First-principles data

Q: What does r2SCAN give for BaIrIn3 (space group I4mm)?
A: The orbital-resolved DOS at E$_{F}$ for Ba 5d (eV⁻¹ per Ba atom) is 0.62, the orbital-resolved DOS at E$_{F}$ for Ir 5d (eV⁻¹ per Ir atom) is 0.73, the orbital-resolved DOS at E$_{F}$ for In 5s (eV⁻¹ per In atom) is 0.056 and the orbital-resolved DOS at E$_{F}$ for In 5p (eV⁻¹ per In atom) is 0.48.

Q: What does r2SCAN give for Sc6MgCu5 (space group Cmmm)?
A: The orbital-resolved DOS at E$_{F}$ for Sc 3d (eV⁻¹ per Sc atom) is 0.84 and the orbital-resolved DOS at E$_{F}$ for Cu 3d (eV⁻¹ per Cu atom) is 0.096.

Task: estimate the r2SCAN result for NbCuSe$_{2}$ (space group P2$_{1}$/m).
Answer: orbital-resolved DOS at E$_{F}$ for Cu 3d (eV⁻¹ per Cu atom) 0.11, orbital-resolved DOS at E$_{F}$ for Nb 4d (eV⁻¹ per Nb atom) 0.75 and orbital-resolved DOS at E$_{F}$ for Se 4p (eV⁻¹ per Se atom) 0.14

Q: What does r2SCAN give for Ga$_{3}$Au$_{2}$ (space group P-3m1)?
A: The orbital-resolved DOS at E$_{F}$ for Au 5d (eV⁻¹ per Au atom) is 0.10, the orbital-resolved DOS at E$_{F}$ for Ga 4s (eV⁻¹ per Ga atom) is 0.12 and the orbital-resolved DOS at E$_{F}$ for Ga 4p (eV⁻¹ per Ga atom) is 0.30.

Task: estimate the r2SCAN result for Ni$_{6}$Gd$_{3}$Si$_{2}$ (space group Im-3m).
Answer: orbital-resolved DOS at E$_{F}$ for Gd 5d (eV⁻¹ per Gd atom) 0.24, orbital-resolved DOS at E$_{F}$ for Gd 4f (eV⁻¹ per Gd atom) 0.017, orbital-resolved DOS at E$_{F}$ for Ni 3d (eV⁻¹ per Ni atom) 0.29 and orbital-resolved DOS at E$_{F}$ for Si 3p (eV⁻¹ per Si atom) 0.29

Task: estimate the r2SCAN result for Rh2NiSb (space group Pmmn).
Answer: orbital-resolved DOS at E$_{F}$ for Rh 4d (eV⁻¹ per Rh atom) 0.69, orbital-resolved DOS at E$_{F}$ for Ni 3d (eV⁻¹ per Ni atom) 1.08, orbital-resolved DOS at E$_{F}$ for Sb 5s (eV⁻¹ per Sb atom) 0.024 and orbital-resolved DOS at E$_{F}$ for Sb 5p (eV⁻¹ per Sb atom) 0.23

Task: estimate the r2SCAN result for SrCu2Ga2Al (space group Cmcm).
Answer: orbital-resolved DOS at E$_{F}$ for Sr 4d (eV⁻¹ per Sr atom) 0.29, orbital-resolved DOS at E$_{F}$ for Cu 3d (eV⁻¹ per Cu atom) 0.064, orbital-resolved DOS at E$_{F}$ for Ga 4s (eV⁻¹ per Ga atom) 0.019, orbital-resolved DOS at E$_{F}$ for Ga 4p (eV⁻¹ per Ga atom) 0.25 and orbital-resolved DOS at E$_{F}$ for Al 3p (eV⁻¹ per Al atom) 0.12

Q: What does r2SCAN give for GaPd$_{2}$La$_{2}$ (space group P4/mbm)?
A: The orbital-resolved DOS at E$_{F}$ for La 5d (eV⁻¹ per La atom) is 0.72, the orbital-resolved DOS at E$_{F}$ for La 4f (eV⁻¹ per La atom) is 0.11, the orbital-resolved DOS at E$_{F}$ for Pd 4d (eV⁻¹ per Pd atom) is 0.13, the orbital-resolved DOS at E$_{F}$ for Ga 4s (eV⁻¹ per Ga atom) is 0.043 and the orbital-resolved DOS at E$_{F}$ for Ga 4p (eV⁻¹ per Ga atom) is 0.78.

Task: estimate the r2SCAN result for Au$_{3}$RhLa$_{2}$ (space group Pmm2).
Answer: orbital-resolved DOS at E$_{F}$ for La 5d (eV⁻¹ per La atom) 0.75, orbital-resolved DOS at E$_{F}$ for La 4f (eV⁻¹ per La atom) 0.077, orbital-resolved DOS at E$_{F}$ for Rh 4d (eV⁻¹ per Rh atom) 0.45 and orbital-resolved DOS at E$_{F}$ for Au 5d (eV⁻¹ per Au atom) 0.073

Q: What does r2SCAN give for SrPt4Zn8 (space group I4/mmm)?
A: The orbital-resolved DOS at E$_{F}$ for Sr 4d (eV⁻¹ per Sr atom) is 0.67, the orbital-resolved DOS at E$_{F}$ for Pt 5d (eV⁻¹ per Pt atom) is 0.20 and the orbital-resolved DOS at E$_{F}$ for Zn 3d (eV⁻¹ per Zn atom) is 0.009.

Task: estimate the r2SCAN result for RhNiAs (space group Pnma).
Answer: orbital-resolved DOS at E$_{F}$ for Ni 3d (eV⁻¹ per Ni atom) 0.23, orbital-resolved DOS at E$_{F}$ for Rh 4d (eV⁻¹ per Rh atom) 0.32, orbital-resolved DOS at E$_{F}$ for As 4s (eV⁻¹ per As atom) 0.030 and orbital-resolved DOS at E$_{F}$ for As 4p (eV⁻¹ per As atom) 0.17

Task: estimate the r2SCAN result for Cr$_{9}$W$_{4}$ (space group R-3m).
Answer: orbital-resolved DOS at E$_{F}$ for W 5d (eV⁻¹ per W atom) 0.61 and orbital-resolved DOS at E$_{F}$ for Cr 3d (eV⁻¹ per Cr atom) 0.62

Task: estimate the r2SCAN result for Nb$_{4}$MgS$_{8}$ (space group P6$_{3}$/mmc).
Answer: orbital-resolved DOS at E$_{F}$ for Nb 4d (eV⁻¹ per Nb atom) 0.86 and orbital-resolved DOS at E$_{F}$ for S 3p (eV⁻¹ per S atom) 0.11

Q: What does r2SCAN give for Pd$_{3}$NiTi$_{2}$HfAs$_{4}$ (space group Pm)?
A: The orbital-resolved DOS at E$_{F}$ for Hf 5d (eV⁻¹ per Hf atom) is 0.29, the orbital-resolved DOS at E$_{F}$ for Ti 3d (eV⁻¹ per Ti atom) is 0.57, the orbital-resolved DOS at E$_{F}$ for Ni 3d (eV⁻¹ per Ni atom) is 0.22, the orbital-resolved DOS at E$_{F}$ for Pd 4d (eV⁻¹ per Pd atom) is 0.082, the orbital-resolved DOS at E$_{F}$ for As 4s (eV⁻¹ per As atom) is 0.005 and the orbital-resolved DOS at E$_{F}$ for As 4p (eV⁻¹ per As atom) is 0.066.

Task: estimate the r2SCAN result for Ba2Mg12Al5 (space group R-3m).
Answer: orbital-resolved DOS at E$_{F}$ for Ba 5d (eV⁻¹ per Ba atom) 0.54 and orbital-resolved DOS at E$_{F}$ for Al 3p (eV⁻¹ per Al atom) 0.41

Task: estimate the r2SCAN result for PtMn$_{4}$Nb (space group F-43m).
Answer: orbital-resolved DOS at E$_{F}$ for Nb 4d (eV⁻¹ per Nb atom) 1.02, orbital-resolved DOS at E$_{F}$ for Mn 3d (eV⁻¹ per Mn atom) 0.74 and orbital-resolved DOS at E$_{F}$ for Pt 5d (eV⁻¹ per Pt atom) 0.46